DFT results

Ni2RhSb (space group I-4m2) | r²SCAN | L* value 80 | colour parameter a* 0.00 | CIE b* 9 | CIELAB chroma 9
Rb5Rh2O6 (space group C2/c) | r²SCAN | calculated band gap 0.63 eV
tetragonal La$_{2}$Pd$_{3}$PtSb$_{4}$ (space group #115) | r²SCAN | ε″ (interband, 0.5 eV) 60 | ε″ (interband, 0.75 eV) 48 | ε″ (interband, 1 eV) 28 | ε″ (interband, 1.25 eV) 17 | ε″ (interband, 1.5 eV) 14 | ε″ (interband, 2 eV) 17
MnCdTl₂F₆ (space group Fm3̄m) | r²SCAN+U | occupation n_6s per Tl atom 1.9 | centroid of the occupied Tl 6s PDOS (E$_{VBM}$ = 0) -3.87 eV | occupation n_6p per Tl atom 0.5 | centroid of the occupied Tl 6p PDOS (E$_{VBM}$ = 0) -4.62 eV | occupation n_4d per Cd atom 9.9 | centroid of the occupied Cd 4d PDOS (E$_{VBM}$ = 0) -7.29 eV
trigonal PrScTeO$_{6}$ (space group #163) | r²SCAN | shortest Te–O distance 1.93 Å | shortest Sc–O distance 2.11 Å | shortest Pr–O distance 2.44 Å
tetragonal La$_{2}$PdO$_{2}$ (space group #139) | HSE06 | calculated E$_{g}$^dir 0.46 eV | calculated energy gap including spin-orbit interaction 0.29 eV
trigonal LaTiVO$_{6}$ (space group #143) | r²SCAN | DOS effective mass m$_{d}$* of the conduction band 30 m_e | effective density of states for electrons at T = 300 K 4.2e+21 cm^-3 | CB1–CB2 separation 0.03 eV | m$_{h}$* 2.4 m_e | hole DOS mass m$_{dh}$ 3.1 m_e | hole effective density of states (Nv) at 300 K 1.3e+20 cm^-3
triclinic C$_{14}$H$_{20}$N$_{2}$O$_{3}$S (space group #2) | r²SCAN+rVV10 | m$_{h}$* (13° from c) 11 m_e
LaGdHf2O7 (space group Imma) | r²SCAN | m$_{h}$* along a 1.4 m_e | hole eff. mass (b direction) 1.7 m_e | m$_{h}$* (∥ c) 1.8 m_e
rhombohedral Sr$_{4}$CaH$_{10}$ (space group #166) | r²SCAN | zz component of the Ca electric-field-gradient tensor in its principal axis system -0.73 ×10²¹ V/m² | η of the EFG at Ca 0.00 | absolute value of the nuclear quadrupole coupling constant of calcium 0.724 MHz | highest NQR transition frequency for Ca 0.155 MHz
orthorhombic Cu$_{3}$Zn$_{2}$Al (space group #65) | r²SCAN | formation enthalpy -0.16 eV atom⁻¹
serpentine Co$_{3}$Si$_{2}$O$_{5}$(OH)$_{4}$ (space group #157) | r²SCAN+U+rVV10 | m$_{e}$* 0.48 m_e